Computed values

Formula  Case  Method  Remark  Result
a single Ag adatom on Si(100)-(2×1), with one Cl on each dimer atom  -  GGA-PBEsol  the same calculation in r2SCAN+rVV10 missed its lab check on metal adatoms  adsorption energy from the free atom (negative if bound) -1.609 eV
ferroelectric orthorhombic HfO₂  diffusion of interstitial F, path: the lowest for long-range travel along one line, charge -1  GGA-PBEsol  not checked against measurements  migration barrier 0.76 eV; migration volume (positive if pressure raises the barrier) 0.4 Å³; slope of the migration barrier with tensile biaxial strain in the (001) plane 45 meV/%; slope of the migration barrier with tensile strain under uniaxial stress along [100] 13 meV/%
beta-Si₃N₄  antisite Si on the N sublattice (Si_{N}), 3-coordinate N site, mean N–Si bond length 1.73 Å, spin-only moments 1 μB (charge +2) and 0 μB (charge +1)  HISS  such values missed their lab check  vertical emission energy if radiative (electron capture at charge +2) 5.02 eV; vertical photoionization energy (hole release from charge +2) 1.60 eV
bare rutile SnO2(110)  reaction Sn(HCOO)3* + HCOOH(g) → Sn(HCOO)4* + H* (on O) at a top Sn atom (originally bonded to 5 O), 1.29 nm² cell  rev-vdW-DF2//r2SCAN+rVV10  not checked against measurements; a state may be metastable; sensitive to the slab's thickness; the last uptake includes an O atom's return to its site  reaction energy of the ligand's uptake 0.02 eV
Cl adatom on Mo(110) precovered with 23.2 B atoms per nm²  cell cross-section 1.12 nm^2  RPBE//rev-vdW-DF2  the same calculation in rev-vdW-DF2 missed its lab check on clean surfaces  adsorption energy (negative if bound) -2.79 eV; change in adsorption energy from the clean surface (positive if weaker) 1.05 eV
AlCl3 adsorbed on bare CoSi2(111), ending in a Si-Co-Si trilayer  coverage 0.91 per nm², intact  vdW-DF2  not checked against measurements  adsorption energy (against half a free Al2Cl6 molecule) -0.16 eV
SiCl3 adsorbed on Si-terminated ZrSi2(021) (axes c < a < b)  -  rev-vdW-DF2  -  shortest bond from adsorbate Si to surface Si 2.31 Å; shortest bond from adsorbate Cl to surface Zr 2.97 Å; longest Cl-Si bond length within the adsorbate 2.12 Å
amorphous InGaZnO_x (In/Ga/Zn molar ratio 1/2/1)  O atom (bonded to 2 In, 1 Ga and 1 Zn; 2.93 Å from the defect) at an O vacancy (charge 0; the missing O was bonded to 1 In, 1 Ga and 1 Zn; nearest metals Ga at 1.6 Å, Zn at 1.8 Å, In at 2.0 Å, Zn at 3.4 Å and Ga at 3.5 Å)  LAK on r2SCAN geometries  such values missed their lab check; a learned potential made the glass  quadrupole coupling C_Q of ¹⁷O -2.50 MHz
formation of Ni(TMEDA)Cl* and Al(C₂H₅)₂Cl* from Ni(TMEDA)Cl₂* and Al(C₂H₅)₂* over Al/Ni-terminated NiAl(110)  tmeda: tetramethylethylenediamine  rev-vdW-DF2  this method puts whole depositions too far uphill  reaction energy (each species adsorbed separately) -1.14 eV
amorphous InGaZnO_x (In/Ga/Zn molar ratio 2/1/1)  O atom (neighbours Zn at 2.06 Å (which has 4 O), In at 2.11 Å (5 O), In at 2.12 Å (5 O), In at 2.40 Å (6 O); 3.09 Å from the defect) at an O vacancy (charge +1; the missing O was bonded to 3 In and 1 Zn; nearest metals In at 2.1 Å, Zn at 2.2 Å, In at 2.3 Å, In at 2.5 Å and Ga at 3.3 Å)  LAK on r2SCAN geometries  not checked against measurements; a learned potential made the glass; it may ionize in a larger cell; this form is never the stable one in HSE06  isotropic ¹⁷O hyperfine coupling -59.0 MHz; principal ¹⁷O hyperfine value (smallest in size) -51.5 MHz; principal ¹⁷O hyperfine value (middle in size) -51.6 MHz; principal ¹⁷O hyperfine value (largest in size) -73.9 MHz
the gas-phase dissociative electron attachment e⁻ + Hmmp → CH3OCH2C(CH3)2⁻ (as loosely held pieces) + OH  parent molecule: 1-methoxy-2-methyl-2-propanol  ωB97M-V//ωB97X-D3(BJ)  not checked against measurements  thermochemical threshold energy at 0 K 3.03 eV
TiN(100) (clean surface)  C atom (bonded to 3 H and N; one of 6 alike) of intact adsorbed HfCp(NMe2)3, adsorbate coverage of 0.86 per nm²  RPBE ΔSCF on r2SCAN+rVV10 geometries  its lab check passed, but had no case like this; the hole is probably overscreened in this small cell  core-level C 1s binding energy (from the Fermi level, calibrated to one measured line) 286.24 eV
amorphous SiO2 with 4.1 OH per nm²  reaction O-H* + Hf(OiPr)4 → O-Hf(OiPr)3* + iPrOH (Hf(OiPr)4 = tetraisopropoxohafnium) at a full inhibitor layer of bis(dimethylamino)dimethylsilane (bound by SiMe2(NMe2)2 + H* → SiC4H12N* + C2H7N; 2.1 per nm²), less one molecule per cell,, 1.45 nm² cell  r2SCAN+rVV10  an unconfirmed saddle; one patch of a glass that a learned potential made; the reference layer relaxed to a lower form; the slab has a lower form  reacting H-O distance at the transition state (shorter of two) 1.14 Å; reacting H-O distance at the transition state (longer of two) 1.29 Å; reacting Hf-O distance at the transition state (shorter of two) 2.09 Å; reacting Hf-O distance at the transition state (longer of two) 2.40 Å
CH2CHCHC adsorbed on Si-terminated tetragonal WSi2(112)  -  r2SCAN+rVV10//rev-vdW-DF2  the same calculation in rev-vdW-DF2 missed its lab check; the surface itself rearranges  formation energy (against CH4(g) and H2(g)) 3.89 eV
gaseous FNO2  name: nitryl fluoride  ωB97M-V//ωB97X-D3(BJ)  not checked against measurements  vertical ionization energy 13.57 eV; adiabatic ionization energy (the cation is in loosely held pieces) 11.93 eV; adiabatic electron affinity (the anion is much stretched) 1.78 eV
Si(001)-(2×1):Cl  reaction SiH2(g) + Cl* → SiH2Cl* (insertion in a surface bond) at a surface Ge atom next to Si, periodic surface cell, 2.36 nm²  transition-state theory on rev-vdW-DF2//r2SCAN+rVV10  not checked against measurements; a higher saddle may lie on the way; a lower path may exist  log10 of the rate constant of crossing the barrier in s⁻¹ (from the adsorbed state, 400 °C) 5.0; log10 of the rate constant of crossing the barrier in s⁻¹ (from the adsorbed state, 600 °C) 6.8; log10 of the rate constant of crossing the barrier in s⁻¹ (from the adsorbed state, 800 °C) 7.9; log10 of the rate constant of crossing the barrier in s⁻¹ (from the adsorbed state, 1000 °C) 8.7